Calculated properties

compound  space group  case  method  remark  formation energy [eV]
Al3InO6  R3  Li_i⁰ defect, 40-atom supercell, elemental reference states  r2SCAN  doubtful: it includes the strain energy of another functional's geometry  1.07
YCsO2  P6_3/mmc  Li_i⁰ defect, 32-atom supercell, elemental reference states  MACE-MPA-0 (machine-learned potential)  -  0.42
Bi3La5  P6_3/mcm  La_i⁰ defect, 32-atom host supercell, La-rich regime  PBEsol  doubtful: it includes the strain energy of another functional's geometry  1.56
AlIn5As6  P1  V_In⁰ defect (site 2 of 5), 36-atom supercell, elemental reference states  r2SCAN  -  3.96
MoSnS2Se2  P3m1  Se_Sn⁰ defect (next to 6 Se), 36-atom supercell, elemental reference states  LDA  doubtful: it includes the strain energy of another functional's geometry  0.44
defect chalcopyrite CdAl2Te4  I-4  neutral Al-on-Cd antisite, 35-atom cell, from the pure elements  PBE+D3  doubtful: it includes the strain energy of another functional's geometry  1.04
8H-zinc monosulfide  P6_3mc  V_S⁰ defect (site 3 of 4), 48-atom host supercell, S-rich regime  PET-OMat-S+D3(BJ) (machine-learned potential)  -  3.82
magnesium germanium nitride (MgGeN2)  P3m1  V_Mg⁰ defect, 36-atom supercell, elemental reference states  PET-OMat-S+D3(BJ) (machine-learned potential)  -  6.39
MoWSTe3  P3m1  V_S⁰ defect, 24-atom supercell, elemental reference states  LDA  doubtful: it includes the strain energy of another functional's geometry  4.48
Ca3SiO  Imma  V_Ca⁰ defect (11-fold site), 30-atom supercell, elemental reference states  MACE-MPA-0 (machine-learned potential)  -  1.67
Mo2SeTe3  P21/m  neutral Te vacancy (site 3 of 3), 24-atom cell, from the pure elements  PET-OMat-S (machine-learned potential)  doubtful: it includes the strain energy of another functional's geometry  1.71
PtS  P42/mmc  neutral S vacancy, under -0.75% of biaxial strain in the (001) plane, 32-atom cell, S-rich  PET-MAD-S 1.6 (machine-learned potential)  -  4.38
Hf2GeSiTe2  P-4m2  Si_Te⁰ defect, 24-atom supercell, elemental reference states  PBEsol  -  1.70
BiSb3S2Te4  Cm  Bi_Te⁰ defect (site 3 of 4), 30-atom supercell, elemental reference states  PBE+D3  doubtful: it includes the strain energy of another functional's geometry  1.02
TiZrHfN3  P3m1  V_Hf⁰ defect, 24-atom supercell, elemental reference states  PW91  doubtful: it includes the strain energy of another functional's geometry  2.56
cobalt triantimonide (CoSb3)  Im-3  Sb_Co⁰ defect, 32-atom host supercell, Sb-rich regime  SCAN  doubtful: it includes the strain energy of another functional's geometry  3.17